Formula, Symmetry, System, Functional, Remark, Formation energy of the most stable exchange antisite pair [eV]
tetragonal ThAgAsO, "P4/nmm, tetragonal", elements: metals, r²SCAN, -, 3.44
hexagonal zinc tungsten nitride ZnWN2, "P6_3mc, hexagonal", elements: metals, r²SCAN, -, 6.21
rhombohedral barium tin phosphide BaSn2P2, "R-3m, rhombohedral", -, r2SCAN+rVV10, -, 1.29
orthorhombic EuAl intermetallic, "Pmmn, orthorhombic", -, r²SCAN, -, 1.30
alpha-molybdenum disilicide, "I4/mmm, tetragonal", elements: metals, r²SCAN, -, 6.02
In8W7Se14S8, P-6, elements: metals, r²SCAN, -, 8.50
trigonal magnesium zirconium nitride Mg2ZrN2, "P-3m1, trigonal", -, r2SCAN+rVV10, -, 0.65
K2Zn2ZrS5, C2/m, elements: metals, r²SCAN, -, 1.17
Li2Ni2Mo3O12, Pnma, elements: metals, r2SCAN+U, -, -0.10
Cs3YAs2, Ibam, elements: metals, r²SCAN, another defect is cheaper, 3.20
orthorhombic Cu2CdSiSe4, "Pmn2_1, orthorhombic", -, r²SCAN, -, 0.34
hexagonal FePtGa intermetallic, "P6_3/mmc, hexagonal", elements: metals, r²SCAN, -, 0.62
orthorhombic GeOsS, "P2_12_12_1, orthorhombic", -, r2SCAN+rVV10, -, 5.48
Ag2HgSiSeS3, Cm, -, HSE06, -, 0.17
trigonal potassium zirconium nitride KZr2N3, "P-3m1, trigonal", elements: metals, r²SCAN, -, 5.51
orthorhombic strontium beryllium antimonide Sr2BeSb2, "Pnma, orthorhombic", -, r2SCAN+rVV10, another defect is cheaper, 3.16